Relaxed structures from a DFT study of S on C's site at the C core of the Frank partial of vacancy type in SiC (P63mc)

They can include metastable forms and reference structures, such as a clean host or a free molecule. Learned potentials proposed many of the starting structures, and made any amorphous part.

The defect in the dipole's cell (C359SSi360), relaxed in r2SCAN:
720
Lattice="15.9459 -19.0004 0.0069 16.0182 19.0004 0.1043 0 0 12.3107" pbc="T T T"
Si 19.472 -8.424 0.045
C 14.196 -6.486 0.045
C 21.252 -8.99 0.051
Si 24.802 -8.024 0.066
C 19.481 -6.543 0.062
Si 15.983 -5.925 0.059
Si 21.237 -5.854 0.067
C 16.029 -4.057 0.088
C 21.252 -3.996 0.08
C 10.708 -3.711 0.059
Si 17.796 -3.432 0.088
Si 12.551 -3.339 0.09
C 17.867 -1.563 0.113
Si 16.133 -0.933 0.129
Si 21.35 -0.898 0.103
C 16.111 0.931 0.149
C 21.24 0.919 0.15
Si 19.527 1.543 0.135
C 9.008 2.877 0.112
C 14.293 3.412 0.142
C 19.489 3.418 0.115
Si 10.78 3.766 0.133
Si 21.258 3.965 0.106
Si 16.04 4.056 0.126
C 10.7 5.618 0.109
Si 7.125 5.775 0.052
C 21.279 5.838 0.092
C 16.012 5.931 0.107
Si 12.477 6.389 0.107
Si 17.779 6.564 0.098
C 7.127 7.665 0.065
C 12.474 8.263 0.092
C 17.77 8.459 0.084
Si 10.671 8.704 0.082
Si 15.997 9.077 0.085
C 10.667 10.575 0.068
C 12.687 -1.511 0.166
Si 10.982 -0.876 0.22
Si 14.387 1.551 0.178
C 11.034 0.918 0.276
Si 9.226 1.016 0.393
Si 6.338 -0.167 1.145
C 4.475 -0.407 1.337
C 8.001 -3.346 1.405
Si 4.429 -2.377 1.427
Si 0.781 0.321 1.445
C 16.784 -16.752 1.485
C 18.614 -14.194 1.526
C 13.238 -14.034 1.517
Si 15.026 -13.484 1.524
Si 20.383 -13.497 1.549
C 15.045 -11.566 1.547
C 9.734 -11.101 1.527
Si 13.284 -10.821 1.542
C 7.947 -8.396 1.506
Si 11.514 -8.151 1.541
C 6.166 -5.692 1.481
Si 7.974 -5.256 1.465
C 2.614 -2.923 1.456
C 25.291 0.467 1.549
S 6.381 2.234 1.495
Si 2.639 2.893 1.48
C 20.402 -11.583 1.575
Si 18.602 -10.985 1.563
C 18.599 -9.092 1.579
C 13.267 -8.927 1.556
C 23.926 -8.739 1.603
Si 16.828 -8.45 1.575
Si 22.119 -8.292 1.594
C 16.844 -6.564 1.595
C 22.118 -6.432 1.604
C 11.52 -6.266 1.555
Si 18.611 -5.929 1.603
Si 13.341 -5.832 1.585
Si 23.866 -5.695 1.605
C 18.644 -4.062 1.623
C 13.396 -3.982 1.625
C 23.843 -3.884 1.607
Si 15.184 -3.416 1.631
Si 20.398 -3.395 1.622
Si 9.821 -3.024 1.601
Si 25.487 -2.948 1.605
C 29.113 -2.931 1.595
C 20.484 -1.543 1.641
Si 24.216 -1.065 1.595
C 30.904 -0.305 1.575
Si 27.186 0.528 1.578
C 27.375 2.524 1.6
Si 29.181 3.026 1.602
C 22.097 3.348 1.645
Si 23.884 3.781 1.607
C 8.056 5.29 1.623
C 23.937 5.64 1.613
C 18.642 5.927 1.639
Si 25.755 5.994 1.621
Si 9.823 6.15 1.644
Si 15.137 6.539 1.644
Si 20.424 6.491 1.63
C 9.808 8.008 1.627
Si 7.987 8.394 1.607
C 15.126 8.425 1.628
C 20.419 8.38 1.619
Si 23.995 8.708 1.617
Si 13.337 8.953 1.628
Si 18.66 9.065 1.62
C 13.321 10.848 1.612
C 18.641 10.967 1.608
Si 11.514 11.316 1.607
Si 22.203 11.393 1.605
Si 16.858 11.625 1.607
C 11.496 13.225 1.599
C 16.837 13.547 1.594
Si 13.216 14.097 1.597
Si 18.63 14.148 1.584
Si 14.968 16.756 1.578
C 15.272 -1.552 1.669
Si 13.551 -0.916 1.701
Si 18.731 -0.931 1.652
C 13.558 0.927 1.729
C 18.673 0.928 1.674
Si 22.192 1.481 1.7
Si 16.952 1.561 1.684
C 11.686 3.325 1.696
C 16.892 3.439 1.666
Si 8.303 3.484 1.658
Si 13.426 3.996 1.68
Si 18.648 4.047 1.654
C 13.377 5.847 1.652
C 9.945 -1.184 1.789
Si 11.829 1.506 1.788
C 8.749 -0.088 2.037
C 7.294 -0.623 2.612
Si 7.188 -2.575 2.917
Si 3.555 0.286 2.937
C 14.045 -16.69 3.032
Si 15.86 -16.095 3.032
Si 8.849 -7.865 3.046
C 8.835 -5.961 3.023
Si 5.31 -4.979 3.015
C 5.343 -3.026 2.975
C 1.724 -0.327 2.969
C 3.564 2.243 3.02
C 15.914 -14.169 3.059
Si 17.7 -13.545 3.072
Si 12.38 -13.297 3.06
C 17.718 -11.631 3.096
C 12.388 -11.38 3.077
Si 15.938 -10.963 3.091
Si 21.262 -10.866 3.124
Si 10.637 -10.576 3.068
C 15.936 -9.07 3.108
C 21.252 -8.989 3.128
C 10.603 -8.68 3.075
Si 14.177 -8.363 3.101
Si 19.472 -8.423 3.123
Si 24.802 -8.024 3.145
C 14.196 -6.485 3.122
C 19.481 -6.542 3.14
C 24.801 -6.161 3.144
Si 15.982 -5.925 3.137
Si 21.237 -5.854 3.145
Si 10.663 -5.579 3.094
Si 26.52 -5.245 3.145
C 10.706 -3.71 3.138
Si 22.991 -3.301 3.147
C 26.492 -3.323 3.143
Si 28.157 -2.32 3.133
C 23.149 -1.417 3.143
C 28.082 -0.269 3.119
Si 29.956 0.354 3.118
Si 24.456 1.261 3.074
C 24.711 3.099 3.138
Si 26.54 3.318 3.144
C 5.372 4.907 3.095
C 7.126 7.669 3.146
C 10.667 10.576 3.149
C 21.304 10.835 3.146
Si 14.177 11.558 3.149
Si 19.538 11.569 3.144
C 14.148 13.497 3.137
C 19.526 13.494 3.126
Si 15.926 14.184 3.132
C 15.904 16.115 3.117
Si 17.719 16.74 3.101
C 16.028 -4.057 3.165
C 21.252 -3.996 3.158
Si 17.796 -3.432 3.166
Si 12.55 -3.338 3.168
C 17.867 -1.563 3.19
C 12.686 -1.511 3.243
Si 16.133 -0.933 3.208
Si 21.35 -0.898 3.181
C 16.111 0.931 3.227
C 21.24 0.919 3.227
Si 19.527 1.543 3.213
C 9.021 2.882 3.222
Si 5.267 3.023 3.247
C 14.293 3.412 3.223
C 19.489 3.418 3.193
Si 10.784 3.769 3.24
Si 21.258 3.965 3.184
Si 16.04 4.056 3.205
C 26.608 5.25 3.158
C 10.702 5.62 3.192
Si 7.126 5.782 3.165
C 21.279 5.838 3.17
C 16.013 5.931 3.185
Si 23.079 6.312 3.155
Si 12.478 6.39 3.191
Si 17.779 6.564 3.177
C 23.078 8.195 3.156
C 12.474 8.263 3.171
C 17.77 8.459 3.162
Si 10.671 8.705 3.168
Si 21.324 8.938 3.156
Si 15.997 9.077 3.164
C 15.975 10.98 3.15
Si 10.98 -0.876 3.299
Si 14.386 1.55 3.257
C 11.033 0.918 3.352
Si 9.225 1.017 3.468
Si 6.327 0.2 4.303
C 4.485 -0.367 4.43
Si 7.972 -5.249 4.546
C 7.999 -3.338 4.491
C 2.626 -2.909 4.533
Si 4.449 -2.329 4.506
Si 0.779 0.32 4.527
C 16.773 -16.753 4.567
C 18.613 -14.193 4.608
C 13.237 -14.034 4.595
Si 15.025 -13.483 4.602
C 15.045 -11.566 4.625
C 9.734 -11.101 4.605
Si 18.599 -10.981 4.643
Si 13.284 -10.82 4.62
C 13.267 -8.927 4.634
C 7.946 -8.395 4.584
Si 11.514 -8.15 4.619
C 11.52 -6.265 4.633
C 6.166 -5.688 4.56
C 25.291 0.466 4.626
C 6.345 2.303 4.582
Si 2.623 2.885 4.58
Si 20.384 -13.479 4.655
C 20.399 -11.571 4.657
C 18.597 -9.089 4.657
C 23.926 -8.739 4.682
Si 16.827 -8.449 4.653
Si 22.12 -8.292 4.673
C 16.843 -6.563 4.673
C 22.118 -6.432 4.682
Si 18.611 -5.928 4.681
Si 13.34 -5.832 4.663
Si 23.866 -5.696 4.683
C 18.644 -4.061 4.701
C 13.395 -3.981 4.703
C 23.843 -3.884 4.685
Si 15.184 -3.416 4.709
Si 20.398 -3.395 4.7
Si 9.818 -3.019 4.681
Si 25.487 -2.948 4.683
C 29.112 -2.931 4.672
C 15.271 -1.552 4.747
C 20.484 -1.543 4.719
Si 24.216 -1.065 4.673
Si 18.731 -0.931 4.73
C 30.902 -0.306 4.652
Si 27.186 0.528 4.655
C 27.374 2.523 4.678
Si 29.181 3.027 4.68
Si 8.045 3.335 4.726
C 22.098 3.348 4.723
C 16.892 3.439 4.745
Si 23.884 3.781 4.685
Si 18.648 4.047 4.732
C 8.032 5.232 4.7
C 23.937 5.64 4.691
C 13.377 5.845 4.732
C 18.642 5.927 4.717
Si 25.755 5.994 4.698
Si 9.791 6.117 4.725
Si 15.136 6.539 4.723
Si 20.424 6.491 4.708
C 9.801 7.993 4.704
Si 7.987 8.393 4.689
C 15.126 8.425 4.706
C 20.419 8.381 4.697
Si 23.995 8.708 4.695
Si 13.337 8.951 4.708
Si 18.66 9.066 4.699
C 13.321 10.848 4.69
C 18.642 10.969 4.686
Si 11.513 11.316 4.687
Si 22.203 11.396 4.683
Si 16.86 11.628 4.686
C 11.496 13.225 4.678
C 16.841 13.552 4.671
Si 13.216 14.097 4.675
Si 18.636 14.16 4.663
Si 14.967 16.755 4.657
Si 13.55 -0.916 4.78
C 13.557 0.927 4.807
C 18.672 0.928 4.752
Si 22.192 1.481 4.778
Si 16.951 1.561 4.761
C 11.69 3.323 4.783
Si 13.426 3.995 4.762
C 9.939 -1.179 4.865
Si 11.827 1.505 4.869
C 8.751 -0.068 5.113
C 7.274 -0.565 5.679
Si 7.177 -2.528 5.98
C 1.719 -0.326 6.049
Si 3.551 0.301 6.01
C 14.042 -16.69 6.11
Si 15.857 -16.096 6.113
C 15.912 -14.169 6.137
Si 12.38 -13.297 6.138
Si 10.636 -10.575 6.146
Si 8.849 -7.863 6.123
C 8.835 -5.959 6.1
Si 5.312 -4.965 6.091
C 5.344 -3.012 6.051
C 3.582 2.24 6.089
Si 5.391 2.922 6.141
Si 17.699 -13.545 6.152
C 17.717 -11.63 6.174
C 12.388 -11.38 6.155
Si 15.938 -10.962 6.169
Si 21.265 -10.867 6.205
C 15.936 -9.069 6.185
C 21.253 -8.988 6.207
C 10.602 -8.679 6.152
Si 14.177 -8.363 6.179
Si 19.473 -8.423 6.201
Si 24.802 -8.025 6.223
C 14.196 -6.485 6.2
C 19.481 -6.542 6.218
C 24.801 -6.162 6.221
Si 15.982 -5.925 6.214
Si 21.237 -5.854 6.222
Si 10.662 -5.577 6.171
Si 26.52 -5.245 6.223
C 16.028 -4.057 6.243
C 21.252 -3.996 6.235
C 10.706 -3.708 6.215
Si 17.796 -3.432 6.244
Si 12.549 -3.337 6.246
Si 22.991 -3.301 6.224
C 26.491 -3.323 6.221
Si 28.157 -2.32 6.211
C 23.149 -1.417 6.221
C 28.081 -0.27 6.197
Si 29.955 0.353 6.197
Si 24.455 1.261 6.151
C 24.71 3.099 6.216
Si 26.54 3.318 6.221
C 5.38 4.883 6.165
C 26.607 5.25 6.236
Si 7.118 5.764 6.229
C 21.279 5.838 6.247
Si 23.079 6.312 6.233
C 7.128 7.663 6.222
C 23.078 8.195 6.233
C 12.471 8.259 6.248
C 17.77 8.459 6.24
Si 10.667 8.696 6.243
Si 21.324 8.939 6.234
Si 15.997 9.077 6.242
C 10.665 10.571 6.225
C 21.304 10.837 6.224
C 15.976 10.981 6.227
Si 14.177 11.558 6.226
Si 19.54 11.574 6.221
C 14.149 13.497 6.215
C 19.529 13.499 6.204
Si 15.927 14.186 6.209
C 15.905 16.116 6.194
Si 17.722 16.744 6.177
C 17.866 -1.563 6.268
C 12.683 -1.509 6.321
Si 16.132 -0.933 6.285
Si 21.35 -0.898 6.259
C 16.11 0.931 6.305
C 21.24 0.919 6.305
Si 19.528 1.543 6.291
Si 14.385 1.55 6.335
C 8.986 2.869 6.275
C 14.294 3.411 6.302
C 19.489 3.418 6.271
Si 10.741 3.754 6.305
Si 21.259 3.965 6.261
Si 16.04 4.055 6.284
C 10.692 5.61 6.267
C 16.013 5.93 6.263
Si 12.468 6.384 6.266
Si 17.779 6.564 6.254
Si 10.976 -0.872 6.376
C 11.032 0.919 6.431
Si 9.218 1.024 6.543
Si 6.343 0.221 7.373
C 4.489 -0.361 7.505
C 16.78 -16.751 7.641
C 6.166 -5.684 7.635
Si 7.971 -5.24 7.619
C 7.997 -3.325 7.559
C 2.628 -2.906 7.611
Si 4.45 -2.318 7.579
Si 0.778 0.322 7.602
C 6.35 2.287 7.639
Si 2.647 2.883 7.634
C 18.615 -14.195 7.682
C 13.236 -14.034 7.673
Si 15.024 -13.483 7.679
Si 20.396 -13.501 7.708
C 15.044 -11.565 7.703
C 20.401 -11.579 7.731
C 9.733 -11.101 7.682
Si 18.603 -10.984 7.719
Si 13.284 -10.82 7.697
C 18.598 -9.091 7.734
C 13.267 -8.927 7.711
C 7.946 -8.395 7.661
Si 16.828 -8.45 7.73
Si 22.121 -8.292 7.75
Si 11.514 -8.15 7.696
C 11.52 -6.265 7.71
Si 13.341 -5.831 7.74
C 29.112 -2.931 7.75
C 30.901 -0.305 7.73
C 25.29 0.466 7.704
Si 27.185 0.528 7.733
C 16.842 13.553 7.749
Si 18.637 14.164 7.739
Si 14.968 16.756 7.734
C 23.926 -8.74 7.759
C 16.844 -6.564 7.751
C 22.119 -6.432 7.76
Si 18.611 -5.929 7.759
Si 23.866 -5.696 7.76
C 18.644 -4.061 7.779
C 13.396 -3.981 7.78
C 23.843 -3.884 7.763
Si 15.184 -3.415 7.786
Si 20.398 -3.395 7.778
Si 9.817 -3.016 7.757
Si 25.487 -2.948 7.761
C 15.27 -1.552 7.824
C 20.484 -1.543 7.796
Si 24.216 -1.065 7.751
Si 18.731 -0.932 7.807
C 18.673 0.928 7.829
Si 16.951 1.56 7.839
C 27.373 2.523 7.756
Si 29.179 3.026 7.758
Si 8.039 3.317 7.788
C 22.098 3.348 7.8
C 16.894 3.438 7.822
Si 23.884 3.781 7.763
Si 13.416 3.993 7.835
Si 18.649 4.047 7.81
C 8.03 5.223 7.774
C 23.937 5.64 7.768
C 13.373 5.843 7.807
C 18.643 5.927 7.794
Si 25.755 5.994 7.776
Si 9.784 6.11 7.798
Si 15.134 6.538 7.799
Si 20.424 6.491 7.785
C 9.8 7.988 7.782
Si 7.987 8.389 7.762
C 15.125 8.424 7.783
C 20.419 8.381 7.774
Si 23.994 8.708 7.772
Si 13.335 8.949 7.783
Si 18.66 9.067 7.775
C 13.32 10.846 7.767
C 18.643 10.97 7.763
Si 11.513 11.314 7.763
Si 22.204 11.399 7.76
Si 16.86 11.629 7.763
C 11.496 13.224 7.755
Si 13.216 14.097 7.752
C 9.941 -1.18 7.946
Si 13.548 -0.915 7.857
C 13.556 0.927 7.885
Si 11.824 1.506 7.944
Si 22.192 1.481 7.855
C 11.677 3.322 7.851
C 8.754 -0.072 8.192
C 7.275 -0.567 8.757
C 5.344 -3.013 9.127
Si 7.176 -2.531 9.05
C 1.719 -0.326 9.126
Si 3.552 0.3 9.074
C 14.042 -16.69 9.187
Si 15.857 -16.096 9.182
C 15.912 -14.169 9.213
Si 17.7 -13.546 9.22
Si 12.38 -13.297 9.215
C 12.388 -11.38 9.233
Si 15.938 -10.962 9.245
Si 10.637 -10.576 9.223
C 10.603 -8.679 9.229
Si 8.849 -7.864 9.198
C 8.836 -5.961 9.172
Si 10.663 -5.579 9.248
Si 5.312 -4.967 9.166
Si 24.455 1.261 9.229
C 3.581 2.238 9.16
Si 5.391 2.919 9.157
C 5.38 4.88 9.235
C 17.717 -11.631 9.251
Si 21.265 -10.868 9.275
C 15.936 -9.069 9.263
C 21.253 -8.989 9.283
Si 14.177 -8.363 9.256
Si 19.473 -8.424 9.278
Si 24.802 -8.026 9.299
C 14.196 -6.485 9.277
C 19.481 -6.542 9.295
C 24.801 -6.162 9.299
Si 15.983 -5.925 9.292
Si 21.237 -5.854 9.3
Si 26.52 -5.245 9.3
C 16.029 -4.057 9.32
C 21.252 -3.996 9.313
C 10.707 -3.709 9.291
Si 17.796 -3.432 9.321
Si 12.55 -3.337 9.323
Si 22.991 -3.301 9.302
C 26.491 -3.324 9.298
Si 28.157 -2.32 9.288
C 17.867 -1.563 9.345
C 23.149 -1.417 9.299
Si 21.35 -0.898 9.336
C 28.081 -0.27 9.275
Si 29.954 0.353 9.273
C 24.71 3.099 9.294
Si 26.54 3.318 9.299
C 19.489 3.418 9.349
Si 21.259 3.965 9.339
C 26.607 5.25 9.314
C 10.691 5.609 9.343
Si 7.118 5.763 9.295
C 21.279 5.838 9.325
C 16.012 5.93 9.339
Si 23.079 6.312 9.31
Si 12.468 6.383 9.342
Si 17.779 6.564 9.331
C 7.128 7.662 9.298
C 23.078 8.195 9.31
C 12.471 8.259 9.325
C 17.77 8.459 9.316
Si 10.666 8.696 9.317
Si 21.324 8.939 9.31
Si 15.997 9.077 9.318
C 10.665 10.571 9.302
C 21.304 10.836 9.3
C 15.976 10.981 9.304
Si 14.177 11.558 9.303
Si 19.54 11.573 9.298
C 14.148 13.497 9.292
C 19.529 13.499 9.281
Si 15.927 14.186 9.286
C 15.905 16.116 9.272
Si 17.721 16.744 9.252
C 12.684 -1.51 9.399
Si 16.133 -0.933 9.362
C 16.111 0.931 9.382
C 21.24 0.919 9.383
Si 19.527 1.543 9.368
Si 14.386 1.55 9.411
C 8.984 2.866 9.354
C 14.294 3.411 9.374
Si 10.74 3.754 9.376
Si 16.039 4.055 9.359
Si 10.977 -0.873 9.453
C 11.032 0.918 9.512
Si 9.219 1.022 9.616
Si 6.34 0.201 10.43
C 8.004 -3.346 10.625
C 4.49 -0.367 10.577
C 16.773 -16.753 10.715
C 7.947 -8.396 10.738
C 6.166 -5.69 10.711
Si 7.975 -5.255 10.692
C 2.626 -2.909 10.688
Si 4.448 -2.329 10.651
Si 0.776 0.319 10.676
C 6.344 2.295 10.696
Si 2.624 2.884 10.688
C 18.613 -14.195 10.756
C 13.237 -14.034 10.75
Si 15.025 -13.484 10.756
Si 20.386 -13.484 10.762
C 15.044 -11.566 10.78
C 20.399 -11.574 10.805
C 9.734 -11.101 10.76
Si 18.6 -10.982 10.795
Si 13.284 -10.82 10.775
C 18.598 -9.09 10.811
C 13.267 -8.927 10.789
C 23.926 -8.74 10.837
Si 16.828 -8.449 10.807
Si 22.12 -8.293 10.827
Si 11.514 -8.151 10.774
C 16.844 -6.564 10.828
C 22.118 -6.433 10.837
C 11.52 -6.266 10.787
Si 18.611 -5.929 10.836
Si 13.341 -5.832 10.818
Si 23.866 -5.696 10.838
C 23.843 -3.884 10.84
Si 9.822 -3.023 10.834
Si 25.487 -2.948 10.838
C 29.112 -2.932 10.827
Si 24.216 -1.065 10.828
C 30.901 -0.306 10.808
C 25.291 0.467 10.782
Si 27.186 0.528 10.811
C 27.374 2.523 10.834
Si 29.181 3.026 10.835
Si 23.884 3.781 10.841
C 8.033 5.23 10.849
C 23.937 5.64 10.846
Si 7.987 8.391 10.836
Si 23.995 8.708 10.85
C 13.321 10.847 10.844
C 18.642 10.968 10.839
Si 11.513 11.315 10.839
Si 22.204 11.394 10.836
Si 16.86 11.628 10.84
C 11.496 13.225 10.832
C 16.841 13.552 10.826
Si 13.216 14.097 10.829
Si 18.635 14.16 10.816
Si 14.967 16.755 10.81
C 18.644 -4.062 10.856
C 13.396 -3.982 10.857
Si 15.184 -3.416 10.864
Si 20.398 -3.395 10.855
C 15.272 -1.552 10.902
C 20.484 -1.543 10.874
Si 13.55 -0.916 10.934
Si 18.731 -0.931 10.885
C 18.673 0.928 10.907
Si 22.192 1.481 10.933
Si 16.951 1.561 10.916
Si 8.044 3.333 10.857
C 11.688 3.322 10.919
C 22.098 3.348 10.878
C 16.892 3.439 10.899
Si 13.425 3.995 10.909
Si 18.648 4.047 10.887
C 13.377 5.845 10.883
C 18.642 5.927 10.871
Si 25.755 5.994 10.854
Si 9.791 6.116 10.872
Si 15.136 6.539 10.876
Si 20.424 6.491 10.863
C 9.801 7.991 10.861
C 15.126 8.424 10.86
C 20.419 8.38 10.851
Si 13.336 8.951 10.859
Si 18.66 9.065 10.852
C 9.943 -1.184 11.025
C 13.558 0.927 10.963
Si 11.828 1.505 11.02
C 8.751 -0.088 11.28
C 7.277 -0.624 11.804
Si 7.182 -2.6 12.118
Si 3.55 0.283 12.139
Si 5.269 2.999 12.059
Si 5.309 -4.985 12.244
C 5.339 -3.031 12.204
C 1.72 -0.328 12.203
C 3.559 2.235 12.229
C 14.045 -16.69 12.265
Si 15.86 -16.095 12.263
C 15.914 -14.17 12.291
Si 17.7 -13.546 12.298
Si 12.38 -13.297 12.293
C 17.718 -11.632 12.328
C 12.388 -11.381 12.31
Si 15.938 -10.963 12.323
Si 10.637 -10.576 12.301
C 15.936 -9.07 12.34
C 10.603 -8.68 12.307
Si 14.177 -8.363 12.334
Si 8.85 -7.866 12.277
C 8.836 -5.963 12.252
Si 10.664 -5.581 12.326
Si 24.455 1.261 12.307
C 5.373 4.891 12.306
C 15.904 16.115 12.349
Si 17.718 16.739 12.328
Si 21.262 -10.867 12.354
C 24.801 -6.162 12.377
Si 26.52 -5.245 12.377
Si 22.991 -3.301 12.38
C 26.491 -3.323 12.376
Si 28.157 -2.32 12.366
C 23.149 -1.417 12.377
C 28.082 -0.269 12.353
Si 29.956 0.353 12.351
C 24.711 3.1 12.372
Si 26.54 3.318 12.377
C 26.608 5.25 12.391
Si 23.079 6.312 12.388
C 23.078 8.195 12.388
Si 21.324 8.938 12.388
C 21.304 10.835 12.378
C 15.975 10.98 12.381
Si 14.177 11.558 12.38
Si 19.538 11.568 12.376
C 14.148 13.496 12.369
C 19.525 13.492 12.359
Si 15.926 14.184 12.363
